Computed values

HSE06 hybrid DFT predicts that Au3BiTe4 in C2/m has a computed band gap of 0.0 eV. HSE06 hybrid DFT gives HgZn4S2Se3 in R3m (-0.8% (10-10) biaxial strain) a computed band gap of 1.9 eV. r2SCAN meta-GGA predicts that K5AgO2Te in P4/mmm has a density of 2.852 g/cm³, a mean distance to the nearest neighbour of 2.565 Å, a lattice constant a of 5.374 Å, a lattice constant c of 9.333 Å and a mean distance from the K site to its 2 nearest neighbours of 2.691 Å. PET-OMat-S (machine-learned potential) gives Ca2MgAu2 in Immm a volume of 25 Å³/atom. WC predicts that CsTlVF2Br4 in I-4m2 (remark: doubtful: it includes the strain energy of another functional's geometry) has a formation energy of -1.7 eV/atom. HSE06 hybrid DFT gives CsTl2NbTe4 in I-42m a computed smallest direct gap of 2.344 eV. r2SCAN+rVV10 gives CuFeBr2I2 in P1 (+2% (001) biaxial strain) a magnetic moment of 0.0 μB/atom. HSE06 hybrid DFT gives BaSrAg2Sb2 in P-3m1 a computed band gap of 0.5 eV.